crystal	symmetry	method	ω_p [eV]	Fermi-surface rms average of v_F [×10⁵ m/s]	electrical resistivity times electron MFP [×10⁻¹⁶ Ω m²]	lowest plasma frequency ω_p [eV]	plasma frequency along the direction where it is highest [eV]	ρ_0λ along the best axis [×10⁻¹⁶ Ω m²]
La2AlGe3	Imm2	r2SCAN	3.57	5.51	22.6	3.00	4.17	17.1
SrNi2Rh	R-3m	r2SCAN	3.06	1.90	17.4	1.51	3.59	12.3
Ti3Al5	Pmmm	r2SCAN	3.79	4.10	15.3	3.45	4.20	13.3
Sc3MgGa	Cmcm	r2SCAN	2.17	2.31	26.2	1.91	2.43	21.2
Fe3Ni	Immm	r2SCAN	6.65	4.99	7.64	6.45	6.90	5.99
La3ZnAl2	P-3m1	r2SCAN	2.71	3.04	25.5	2.63	2.86	23.5
MgHfPd2Ga2	P-3m1	r2SCAN	5.62	6.58	10.9	5.39	6.04	9.42
Dy3Al2	P42/mnm	r2SCAN	1.16	1.45	58.1	1.12	1.24	54.8